DFT results

At the r²SCAN+rVV10 shifted to the HSE06 gap level, trigonal Ca5O4(OH)2 (P-3m1, #164) shows a long-wavelength refractive index of 1.75, a high-frequency dielectric constant ε_∞ of 3.06, a real refractive index (589 nm) of 1.77, a long-wavelength birefringence of 0.003, a Δn at 589 nm of 0.005 and an Abbe number (ν_d) of 45.
At the r²SCAN shifted to the HSE06 gap level, monoclinic Na3SmY2S6 (C2/m, #12) shows a long-wavelength refractive index of 2.21, a high-frequency dielectric constant ε_∞ of 4.88, a real refractive index (589 nm) of 2.32, a long-wavelength birefringence of 0.110, a Δn at 589 nm of 0.136 and an Abbe number (ν_d) of 15.
At the r²SCAN+rVV10 shifted to the HSE06 gap level, tetragonal Ba2OSe (P4/nmm, #129) shows a long-wavelength refractive index of 2.11, a high-frequency dielectric constant ε_∞ of 4.45, a real refractive index (589 nm) of 2.20, a long-wavelength birefringence of 0.030, a Δn at 589 nm of 0.048 and an Abbe number (ν_d) of 15.
At the r²SCAN+rVV10 shifted to the HSE06 gap level, (NH4)2PtBr6 (Fm-3m) shows a long-wavelength refractive index of 2.15, a high-frequency dielectric constant ε_∞ of 4.62, a real refractive index (589 nm) of 2.36, a photon energy at which the direct absorption coefficient reaches 1 μm⁻¹ of 2.62 eV, a computed absorption onset relative to the band gap of 0.67 eV and a photon energy at which the direct absorption coefficient reaches 10 μm⁻¹ of 2.80 eV.
According to r²SCAN+rVV10 shifted to the HSE06 gap, orthorhombic NaBNH5 (sodium amidoborane) (Pbca, #61) has a long-wavelength refractive index of 1.55, a high-frequency dielectric constant ε_∞ of 2.41, a real refractive index (589 nm) of 1.57, a long-wavelength birefringence of 0.013, a Δn at 589 nm of 0.016 and an Abbe number (ν_d) of 49.
According to r²SCAN+rVV10 shifted to the HSE06 gap, triclinic C7H9ClN4O (P-1, #2) has a long-wavelength refractive index of 1.77, a high-frequency dielectric constant ε_∞ of 3.14, a real refractive index (589 nm) of 1.81, a long-wavelength birefringence of 0.407, a Δn at 589 nm of 0.455 and an Abbe number (ν_d) of 25.
According to r²SCAN shifted to the HSE06 gap+SOC, rhombohedral Ba2PbB6O12 (R-3c, #167) has a long-wavelength refractive index of 1.72, a high-frequency dielectric constant ε_∞ of 2.97, a real refractive index (589 nm) of 1.75, a long-wavelength birefringence of 0.074, a Δn at 589 nm of 0.078 and an Abbe number (ν_d) of 41.
According to r²SCAN+U+rVV10 shifted to the HSE06 gap, orthorhombic Cs2TiI4 (Fmmm, #69) has a long-wavelength refractive index of 1.89, a high-frequency dielectric constant ε_∞ of 3.57, a real refractive index (589 nm) of 1.95, a long-wavelength birefringence of 0.003, a Δn at 589 nm of 0.004 and a photon energy at which the direct absorption coefficient reaches 1 μm⁻¹ of 3.60 eV.
At the r²SCAN+U shifted to the HSE06 gap level, trigonal CoVAsO6 (P-31c, #163) shows a long-wavelength refractive index of 2.50, a high-frequency dielectric constant ε_∞ of 6.25, a real refractive index (589 nm) of 2.86, a long-wavelength birefringence of 0.200, a Δn at 589 nm of 0.271 and a photon energy at which the direct absorption coefficient reaches 1 μm⁻¹ of 2.34 eV.
At the r²SCAN shifted to the HSE06 gap level, monoclinic BaLa2RuO7 (P21/c, #14) shows a long-wavelength refractive index of 2.82, a high-frequency dielectric constant ε_∞ of 7.95, a real refractive index (589 nm) of 2.81, a long-wavelength birefringence of 0.580, a Δn at 589 nm of 0.828 and a photon energy at which the direct absorption coefficient reaches 1 μm⁻¹ of 1.31 eV.
At the r²SCAN shifted to the HSE06 gap level, Yb2MgS4 (Fd-3m) shows a long-wavelength refractive index of 2.61, a high-frequency dielectric constant ε_∞ of 6.81, a real refractive index (589 nm) of 3.37, a photon energy at which the direct absorption coefficient reaches 1 μm⁻¹ of 2.29 eV, a computed absorption onset relative to the band gap of 0.05 eV and a photon energy at which the direct absorption coefficient reaches 10 μm⁻¹ of 2.40 eV.
At the r²SCAN shifted to the HSE06 gap level, cubic LaCu4Ga (F-43m, #216) shows a long-wavelength refractive index of 6.59, a high-frequency dielectric constant ε_∞ of 43.5, a real refractive index (589 nm) of 3.20, a photon energy at which the direct absorption coefficient reaches 1 μm⁻¹ of 0.74 eV, a computed absorption onset relative to the band gap of 0.43 eV and a photon energy at which the direct absorption coefficient reaches 10 μm⁻¹ of 0.95 eV.
According to r²SCAN+rVV10 shifted to the HSE06 gap, tetragonal CeBiNSe2 (P4/nmm, #129) has a long-wavelength refractive index of 4.22, a high-frequency dielectric constant ε_∞ of 17.8, a real refractive index (589 nm) of 3.73, a long-wavelength birefringence of 1.086, a Δn at 589 nm of 0.341 and a photon energy at which the direct absorption coefficient reaches 1 μm⁻¹ of 1.02 eV.
At the r²SCAN+rVV10 shifted to the HSE06 gap level, CsKMg2P2 (P4mm) shows a long-wavelength refractive index of 2.45, a high-frequency dielectric constant ε_∞ of 6.01, a real refractive index (589 nm) of 2.72, a long-wavelength birefringence of 0.006, a Δn at 589 nm of 0.033 and a photon energy at which the direct absorption coefficient reaches 1 μm⁻¹ of 2.39 eV.
According to r²SCAN+rVV10 shifted to the HSE06 gap, orthorhombic NaAgC5O5·2H2O (Pbcm, #57) has a long-wavelength refractive index of 1.98, a high-frequency dielectric constant ε_∞ of 3.94, a real refractive index (589 nm) of 2.21, a long-wavelength birefringence of 0.598, a Δn at 589 nm of 0.814 and a photon energy at which the direct absorption coefficient reaches 1 μm⁻¹ of 2.76 eV.
According to r²SCAN shifted to the HSE06 gap, rhombohedral Na3Er3ZrS8 (R-3m, #166) has a long-wavelength refractive index of 2.29, a high-frequency dielectric constant ε_∞ of 5.23, a real refractive index (589 nm) of 2.43, a long-wavelength birefringence of 0.173, a Δn at 589 nm of 0.228 and a photon energy at which the direct absorption coefficient reaches 1 μm⁻¹ of 2.92 eV.
According to r²SCAN+U shifted to the HSE06 gap, CrVO4-type vanadium(III) phosphate (Cmcm, #63) has a long-wavelength refractive index of 1.84, a high-frequency dielectric constant ε_∞ of 3.39, a real refractive index (589 nm) of 1.88, a long-wavelength birefringence of 0.178, a Δn at 589 nm of 0.209 and an Abbe number (ν_d) of 28.
According to r²SCAN+rVV10 shifted to the HSE06 gap, trigonal K2Pt(SH)6 (P-3, #147) has a long-wavelength refractive index of 2.07, a high-frequency dielectric constant ε_∞ of 4.30, a real refractive index (589 nm) of 2.19, a long-wavelength birefringence of 0.049, a Δn at 589 nm of 0.038 and an Abbe number (ν_d) of 11.
At the r²SCAN+rVV10 shifted to the HSE06 gap level, orthorhombic Cs3PdO2 (Pnnm, #58) shows a long-wavelength refractive index of 2.04, a high-frequency dielectric constant ε_∞ of 4.15, a real refractive index (589 nm) of 1.93, a long-wavelength birefringence of 0.066, a Δn at 589 nm of 0.391 and a photon energy at which the direct absorption coefficient reaches 1 μm⁻¹ of 1.80 eV.
At the r²SCAN+rVV10 shifted to the HSE06 gap level, monoclinic In2UI4Cl2 (C2/m, #12) shows a long-wavelength refractive index of 2.16, a high-frequency dielectric constant ε_∞ of 4.67, a real refractive index (589 nm) of 2.27, a long-wavelength birefringence of 0.066, a Δn at 589 nm of 0.077 and a photon energy at which the direct absorption coefficient reaches 1 μm⁻¹ of 2.45 eV.
According to r²SCAN+rVV10 shifted to the HSE06 gap, C20H14ClNO3 (P-1) has a long-wavelength refractive index of 1.88, a high-frequency dielectric constant ε_∞ of 3.55, a real refractive index (589 nm) of 1.98, a long-wavelength birefringence of 0.449, a Δn at 589 nm of 0.562 and an Abbe number (ν_d) of 11.
According to r²SCAN shifted to the HSE06 gap, hexagonal Cs2TiGe3O9 (P63/m, #176) has a long-wavelength refractive index of 1.81, a high-frequency dielectric constant ε_∞ of 3.26, a real refractive index (589 nm) of 1.84, a long-wavelength birefringence of 0.067, a Δn at 589 nm of 0.075 and an Abbe number (ν_d) of 35.
According to r²SCAN+rVV10 shifted to the HSE06 gap, C7H5KO5S (P-1) has a long-wavelength refractive index of 1.73, a high-frequency dielectric constant ε_∞ of 3.01, a real refractive index (589 nm) of 1.78, a long-wavelength birefringence of 0.341, a Δn at 589 nm of 0.392 and an Abbe number (ν_d) of 23.
At the r²SCAN shifted to the HSE06 gap level, monoclinic Ca5ZnO6 (C2/m, #12) shows a long-wavelength refractive index of 1.87, a high-frequency dielectric constant ε_∞ of 3.52, a real refractive index (589 nm) of 1.91, a long-wavelength birefringence of 0.002, a Δn at 589 nm of 0.002 and an Abbe number (ν_d) of 38.
According to r²SCAN+rVV10 shifted to the HSE06 gap, monoclinic C2H4K2N2O5 (P21/c, #14) has a long-wavelength refractive index of 1.62, a high-frequency dielectric constant ε_∞ of 2.62, a real refractive index (589 nm) of 1.65, a long-wavelength birefringence of 0.137, a Δn at 589 nm of 0.173 and an Abbe number (ν_d) of 27.
At the r²SCAN shifted to the HSE06 gap level, monoclinic PbZrO3 (lead zirconate) (Cm, #8) shows a long-wavelength refractive index of 2.30, a high-frequency dielectric constant ε_∞ of 5.29, a real refractive index (589 nm) of 2.38, a long-wavelength birefringence of 0.034, a Δn at 589 nm of 0.038 and an Abbe number (ν_d) of 22. As measured, PbZrO3 (Pbam) has a refractive index of 2.18 (at 589 nm, middle principal value) and an electronic permittivity of 4.8.
At the r²SCAN shifted to the HSE06 gap level, triclinic Ba2(O2)F6 (P-1, #2) shows a long-wavelength refractive index of 1.82, a high-frequency dielectric constant ε_∞ of 3.31, a real refractive index (589 nm) of 2.37, a long-wavelength birefringence of 0.780, a Δn at 589 nm of 1.910 and a photon energy at which the direct absorption coefficient reaches 1 μm⁻¹ of 2.31 eV.
At the r²SCAN shifted to the HSE06 gap level, Bi4Ti3O12 (Cc) shows a long-wavelength refractive index of 2.38, a high-frequency dielectric constant ε_∞ of 5.68, a real refractive index (589 nm) of 2.47, a long-wavelength birefringence of 0.051, a Δn at 589 nm of 0.061 and an Abbe number (ν_d) of 22. In experiments on Bi4Ti3O12 (phase not stated), the refractive index is 2.59 (single crystal).
According to r²SCAN shifted to the HSE06 gap, monoclinic Cs2NaFe(CN)6 (cesium sodium hexacyanoferrate(III)) (P21/c, #14) has a long-wavelength refractive index of 1.62, a high-frequency dielectric constant ε_∞ of 2.61, a real refractive index (589 nm) of 1.64, a long-wavelength birefringence of 0.008, a Δn at 589 nm of 0.008 and an Abbe number (ν_d) of 37.
At the r²SCAN shifted to the HSE06 gap level, Cd2ZrSnO6 (R3) shows a long-wavelength refractive index of 2.04, a high-frequency dielectric constant ε_∞ of 4.16, a real refractive index (589 nm) of 2.09, a long-wavelength birefringence of 0.045, a Δn at 589 nm of 0.049 and an Abbe number (ν_d) of 31.
At the r²SCAN+rVV10 shifted to the HSE06 gap level, trigonal CsCaPuBr6 (P-31c, #163) shows a long-wavelength refractive index of 1.64, a high-frequency dielectric constant ε_∞ of 2.69, a real refractive index (589 nm) of 1.66, a long-wavelength birefringence of 0.012, a Δn at 589 nm of 0.013 and an Abbe number (ν_d) of 45.
At the r²SCAN shifted to the HSE06 gap level, monoclinic CsRb3Mg2Pb2 (Pm, #6) shows a long-wavelength refractive index of 3.51, a high-frequency dielectric constant ε_∞ of 12.3, a real refractive index (589 nm) of 2.52, a long-wavelength birefringence of 0.670, a Δn at 589 nm of 1.008 and a photon energy at which the direct absorption coefficient reaches 1 μm⁻¹ of 0.66 eV.